otherwise H-passivated (110) surface of Si, band of the rock of GeH3 bonded to Si (mixed with the motion of the slab's own bonds; 2 modes per cell) at the reacting site after the step GeH4(g) → GeH3* + H* (at two bonded surface atoms (bare Si and bare Si)), slab model with a cell area of 1.3 nm²
functional: PBEsol
remark: not checked against measurements; the product may have lower forms
infrared intensity (per cell, field normal to the surface): 1.0 km/mol

Mo(110) (clean), band of the rock of CH3 bonded to N (the 3rd highest in wavenumber of 4 such; one mode per cell) at the reacting site after the step SiMe3(NMe2) → SiMe3* + NMe2*, slab model with a cell area of 1.1 nm²
functional: rev-vdW-DF2
remark: not checked against measurements; the product may have lower forms
infrared intensity (per cell, field normal to the surface): 0.0 km/mol

Ru(0001) (clean), band of the symmetric C-H stretch of CH3 bonded to three Ru (one mode per cell) at the reacting site after the step NMe2* → NMe* + CH3* (earlier: NMe2 is adsorbed alone), slab model with a cell area of 1.0 nm²
functional: rev-vdW-DF2
remark: not checked against measurements; the product may have lower forms
infrared intensity (per cell, field normal to the surface): 0.0 km/mol

amorphous SiO2 with 4.1 OH/nm², band of the Si-O stretch of O bonded to Hf and Si (mixed with the motion of the slab's own bonds; the lower in wavenumber of 2 such; one mode per cell) at the reacting site before the step O-H* + (O)2Hf(C5H5)(NMe2)* → (O)3Hf(C5H5)* + HNMe2 (earlier: HfCp(NMe2)3 binds at O-H and loses NMe2 as HNMe2, then the grafted group loses NMe2 as HNMe2 to another O-H), slab model with a cell area of 1.5 nm²
functional: PBEsol
remark: not checked against measurements; one small patch, and a learned potential made the glass
infrared intensity (per cell, field normal to the surface): 1.3 km/mol

β-Si3N4(0001) functionalized with NH2 at 6.0/nm² and NH at 6.0/nm², band of the Si-N stretch of NH bonded to Hf and Si (one mode per cell) at the reacting site after the step N-H* + Hf(NEtMe)4 → N-Hf(NEtMe)3* + HNEtMe, slab model with a cell area of 1.5 nm²
functional: rev-vdW-DF2
remark: not checked against measurements; the product may have lower forms
infrared intensity (per cell, field normal to the surface): 55 km/mol

hydrogen-terminated germanium (100)-(2×1) with one hydrogen atom at each end of every dimer, band of the scissor of CH2 bonded to C and N (mixed with the antisymmetric deformation of CH3 bonded to N; one mode per cell) at the reacting site after the step Ge-H* + Hf(NEtMe)4 → Ge-NEtMe* + HfH(NEtMe)3, slab model with a cell area of 1.3 nm²
functional: r²SCAN+rVV10
remark: not checked against measurements; the product may have lower forms
infrared intensity (per cell, field normal to the surface): 0.1 km/mol

Ir(111) (clean), band of the Ir-F stretch of F bonded to Ir (one mode per cell) at the reacting site after the step MoF6 → MoF5* + F*, slab model with a cell area of 1.0 nm²
functional: r²SCAN+rVV10
remark: not checked against measurements; the product may have lower forms
infrared intensity (per cell, field normal to the surface): 8.3 km/mol

amorphous HfO2 with 6.7 F per nm², band of the antisymmetric Hf-O stretch of O bonded to three Hf (mixed with the Hf-F stretch of F bonded to Hf; one mode per cell), 1.2 nm² cell
functional: r²SCAN+rVV10
remark: not checked against measurements; one small patch, and a learned potential made the glass
infrared intensity (per cell, field normal to the surface): 3.9 km/mol

dimerized 2×1 (100) surface of Si0.5Ge0.5 with one hydrogen atom chemisorbed on each dimer atom, band of the umbrella of CH3 bonded to N (3 modes per cell) at the reacting site after the step Si-H* + Hf(NEtMe)4 → Si-Hf(NEtMe)3* + HNEtMe, slab model with a cell area of 1.2 nm²
functional: r²SCAN+rVV10
remark: not checked against measurements; one random arrangement of the alloy; the product may have lower forms
infrared intensity (per cell, field normal to the surface): 2.4 km/mol

hydroxylated α-Al2O3(0001), with 15.3 bridging OH per nm², band of the Al-O stretch of OH bonded to two Al (mixed with the symmetric Mo-F stretch of F bonded to Mo; 3 modes per cell) at the reacting site after the step O-H* + MoF6 → O-MoF5* + HF, 1.4 nm² cell
functional: rev-vdW-DF2
remark: not checked against measurements; the product may have lower forms; less sure, as it couples to atoms that were held
infrared intensity (per cell, field normal to the surface): 21 km/mol

TiN(111) capped by a complete O layer occupying the sites the next N layer would take, one O in three bearing H, band of the bend of OH bonded to three Ti (the lower in wavenumber of 2 such; 5 modes per cell), slab model with a cell area of 0.9 nm²
functional: r²SCAN+rVV10
remark: not checked against measurements; an idealized termination
infrared intensity (per cell, field normal to the surface): 0.0 km/mol

Rh(111) (clean), band of the scissor of NH2 bonded to N and Rh (one mode per cell) at the reacting site after the step N2H4 → NHNH2* + H* (N2H4 dissociates at a bond to H), slab model with a cell area of 1.0 nm²
functional: r²SCAN+rVV10
remark: not checked against measurements; the product may have lower forms
infrared intensity (per cell, field normal to the surface): 18 km/mol

W(110) (clean), band of the C-H stretch of CH bonded to two C and Ru (5 modes per cell) at the reacting site after the step RuCp2 → Ru(C5H5)* + C5H5*, slab model with a cell area of 1.1 nm²
functional: PBEsol
remark: not checked against measurements; the product may have lower forms
infrared intensity (per cell, field normal to the surface): 1.5 km/mol

amorphous InGaZnO4 with 6.9 OH/nm², band of the Ga-O stretch of OH bonded to Ga (the lower in wavenumber of 2 such; one mode per cell) at the reacting site before the step O-GaMe2* + H2O → O-GaMe(OH)* + CH4 (earlier: GaMe3 binds at O-H and loses Me as CH4), slab model with a cell area of 1.2 nm²
functional: PBEsol
remark: not checked against measurements; one small patch, and a learned potential made the glass; noisy force constants; rough, from few k-points
infrared intensity (per cell, summed over both in-plane directions): 14 km/mol

Ta(110) (clean), band of the C-H stretch of CH bonded to two C and Ru (5 modes per cell) at the reacting site after the step RuCp2 → Ru(C5H5)* + C5H5*, slab model with a cell area of 1.2 nm²
functional: PBEsol
remark: not checked against measurements; the product may have lower forms
infrared intensity (per cell, field normal to the surface): 1.6 km/mol